First-principles data

gas-phase reaction HF + Si(OCH3)(OSiH3)3 → CH3OH + SiF(OSiH3)3, second reactant: a molecular model of a methoxy group; surface modeled: silica by ωB97M-V//ωB97X-D3(BJ) (remark: not checked against measurements) → 298 K reaction enthalpy -33.2 kJ/mol, reaction free energy ΔG at 100 °C and 1 bar -36.5 kJ/mol, reaction free energy ΔG at 200 °C and 1 bar -38.1 kJ/mol, reaction free energy ΔG at 300 °C and 1 bar -39.6 kJ/mol, reaction free energy ΔG at 400 °C and 1 bar -41.2 kJ/mol